Compound, Symmetry, Case, Method, Remark, Result
α-cristobalite SiO2(101) with a single-silanol density of 4.9 nm⁻², -, "reaction O-Si(NMe2)3* + H2O → O-Si(NMe2)2(OH)* + HNMe2 (co-reactant's ligand exchange; following O-H* + Si(NMe2)4 → O-Si(NMe2)3* + HNMe2; the grafted Si is bonded to one O of the surface), A_cell = 1.63 nm²", transition-state theory on RPBE//r2SCAN+rVV10, r2SCAN+rVV10 missed its lab check on barriers, "log10 k for the surface reaction of the adsorbed reactant (k in s⁻¹, 300 °C) -0.4; log10 k for the surface reaction of the adsorbed reactant (k in s⁻¹, 400 °C) 1.4"
CuAu-I ordered As2GaIn, -, "defect pair of Te on the As site and Be on the Ga site (Te_As–Be_Ga), 0 charge state, (001) monolayer superlattice of In and Ga planes approximating the largely random alloy", r2SCAN meta-GGA, -, average partial charge from Bader analysis of 2 arsenic atoms 2.9 Å away from the defect center -0.96 e; net Bader charge of one arsenic atom located 3.0 Å from the centre of the defect -0.97 e; net Bader charge of one gallium atom located 3.5 Å from the centre of the defect 0.66 e; average partial charge from Bader analysis of 2 indium atoms 3.5 Å away from the defect center 0.70 e; average partial charge from Bader analysis of 2 gallium atoms 4.2 Å away from the defect center 0.68 e; net Bader charge of one indium atom located 4.3 Å from the centre of the defect 0.71 e
interstitially incorporated O2 molecule in amorphous indium-gallium oxide (In:Ga molar ratio of 1:5), -, mean over sites beside voids, r2SCAN meta-GGA, "a learned potential made the glass; not checked against measurements, and a related check on crystals missed", (0/−2) charge transition level below the CBM 0.67 eV; (0/−1) charge transition level below the CBM 0.83 eV; (−1/−2) charge transition level below the CBM 0.52 eV
hexagonal GeO2, -, "B on the Ge site (B_Ge), M_tot = 2 μ_B at q = +1, M_tot = 1 μ_B at q = 0, metastable state at q = +1", HISS, "the same atoms are lower as another defect; from an extrapolated curve; such barriers missed their lab check, and real ones can be far lower", "classical electron-capture energy barrier from the crossing of the configuration-coordinate curves, initial charge +1 2.44 eV; classical hole-capture energy barrier from the crossing of the configuration-coordinate curves, initial charge 0 0.06 eV; Marcus-theory energy barrier to hole capture, initial charge 0 0.08 eV"
amorphous ZrO2 between TiN(001) electrodes with 5.2 more O per nm², -, "N on O's site (2.0 Å into the amorphous ZrO2 from the electrode's outer plane; nearest its centre are N at 0.0 Å, Ti at 1.8 Å and Zr at 2.1 Å) in a stack", PBEsol on r2SCAN geometries, atoms' shifts narrowly missed their lab check; one small model of the interface, "Ti 2p ΔBE due to the defect (initial state, single atom, r = 1.8 Å from the defect centre) -0.84 eV; Zr 3d ΔBE due to the defect (initial state, single atom, r = 2.1 Å from the defect centre) -0.38 eV; Zr 3d ΔBE due to the defect (initial state, single atom, r = 2.2 Å from the defect centre) -0.31 eV; O 1s ΔBE due to the defect (initial state, single atom, r = 2.6 Å from the defect centre) -0.08 eV; O 1s ΔBE due to the defect (initial state, single atom, r = 2.8 Å from the defect centre) -0.08 eV; O 1s ΔBE due to the defect (initial state, single atom, r = 2.9 Å from the defect centre) -0.07 eV"
Ni2Al3, P-3m1, He migration by the interstitial mechanism, RPBE on rescaled r2SCAN geometries, not checked against measurements, diffusion barrier in the (001) plane without zero-point correction 2.25 eV; diffusion barrier in the (001) plane with r2SCAN zero-point correction 2.21 eV
amorphous HfO2 with 6.7 OH per nm², -, "N atom (bonded to H, and to O and 2 Hf of the surface) of intact adsorbed NH, coverage 0.84 per nm²", r2SCAN ΔSCF on r2SCAN+rVV10 geometries, "not checked against measurements; one small patch, and a learned potential made the glass; a bond of the surface opens", "E_B(N 1s) − E_B(N 1s of N bonded to 3 H in gas-phase NH3) -2.14 eV; N 1s BE shift, initial-state part (reference: N bonded to 3 H in gas-phase NH3) 0.97 eV; final-state contribution to the N 1s core-level shift relative to N bonded to 3 H in gas-phase NH3 -3.11 eV"
bare Cu(111) surface, -, "C atom (bonded to 3 H and As; one of 3 alike) of intact adsorbed AsMe3, surface coverage 1.14 nm⁻²", r2SCAN ΔSCF on r2SCAN+rVV10 geometries, not checked against measurements, "initial-state part of the C 1s shift (relative to C bonded to 3 H and As in gaseous AsMe3, after adding the adsorbate-free surface's work function) 1.56 eV"
hexagonal La2O3, -, "Cu on the La site (Cu_La), charge +2, spin 1, about C1 symmetry, nucleus: Cu with 4 O at 1.84 to 1.88 Å and 2 La at 3.21 to 3.22 Å, part of the defect, 3.66 Å from the atom with the most spin", PBEsol on HSE06 geometries, "not checked against measurements; a lower, rearranged state exists", nuclear quadrupole coupling constant e²qQ/h of ⁶³Cu 52.1 MHz
gas-phase oxidative addition Rh(C2H4)Cp + HBr → RhH(C2H4)CpBr, -, -, collision theory for hard spheres 5 Å across, "not checked against measurements; no saddle was found, and the real rate may be far lower; may be far slower at low pressure", upper bound on log10 k_HPL at 100 °C (k in cm³/molecule/s) -9.5; upper bound on log10 k_HPL at 200 °C (k in cm³/molecule/s) -9.5; upper bound on log10 k_HPL at 300 °C (k in cm³/molecule/s) -9.4; upper bound on log10 k_HPL at 400 °C (k in cm³/molecule/s) -9.4
SiF4 adsorbed on single-layer WS2 without a substrate, -, "undissociated, 0.72 molecules/nm²", r2SCAN+rVV10, -, shortest non-bonded adsorbate Si to surface S distance 3.46 Å; largest change in Si–F bond distance upon adsorption 0.002 Å
reaction Ru(acac)2(CO)2* → Ru(CH3C(O)CHC(CH2)O)(acac)(CO)2* + H* on Ru(0001) precovered with 5.0 CH3 per nm², -, "1.59 nm² cell, acac: acetylacetonate", harmonic transition-state theory on rev-vdW-DF2, "this method missed its lab check on clean surfaces' barriers; may be too fast, as any rise to the separated fragments isn't counted", "200 °C forward rate constant, log10(k/s⁻¹) 12.1; 300 °C forward rate constant, log10(k/s⁻¹) 12.2; 400 °C forward rate constant, log10(k/s⁻¹) 12.3"
tungsten silicide WSi2, #139, "vacancy-mediated migration of Zr, W-site substitutional–vacancy pair, vacancy also on the W site", optB86b-vdW on r2SCAN geometries, not checked against measurements; may not be converged with the cell's size, impurity–vacancy binding energy (positive if attractive) 0.08 eV
bcc-Mo Σ17(530)[001] STGB (solute: Mg), -, "substituted for Mo, areal solute concentration 1.15 atoms/nm²", r2SCAN meta-GGA, -, "smallest distance between an magnesium atom and any molybdenum atom 2.73 Å; magnesium solute charge by Bader partitioning 1.56 e; increase in normal expansion over the pure, solute-free grain boundary 0.02 Å"
wurtzite GaN, #186, "defect pair of a N monovacancy and Be on the Ga site (V_N–Be_Ga), charge +1, spin 1/2, about C3v symmetry, nucleus: Ga with 4 N at 1.94 to 1.95 Å, 3.22 Å from the atom with the most spin", HSE06 hybrid DFT, "this charge is never the stable one; rough, as it's sensitive to the k-mesh; the isotropic part lacks core polarization", isotropic hf interaction constant a of ⁶⁹Ga 24.6 MHz; ⁶⁹Ga anisotropic hyperfine parameter b (A∥ = a + 2b) 0.85 MHz
a-As2Se3, -, "reaction As-As + HF → As-F + H-As of one molecule with one As-As bond, one 2.46 Å bond taken as representative, with the attacked As bonded to 2 Se and 1 As and the leaving As bonded to 2 Se and 1 As at angles of 88° and 105° to the bond", r2SCAN+rVV10, not checked against measurements; a learned potential made the glass, encounter complex energy relative to the infinitely separated molecule and glass -0.45 eV